Q: What does a mean-field microkinetic model on r2SCAN+rVV10//rev-vdW-DF2 (worse than guessing on published processes) give for thermal ALD of MoSi2 on Si-terminated tetragonal MoSi2(112) from MoH2Cp2, then SiCl4, then H2 (doses: 10 Pa for 2 s then 100 Pa for 10 s then 100 Pa for 10 s, with 5 s purges) (remark: this model missed its lab check; growth from the precursor alone may be false; the model has no sink for the precursor's carbon, so any that stays limits growth; saturation is unsure, as dense layers rebuild the surface; no growth of MoSi2; that may be false, as this functional puts deposition too far uphill)?
A: The net Mo growth per cycle (400 °C) is 0.00 atoms/nm² and the net Si growth per cycle (400 °C) is 0.00 atoms/nm².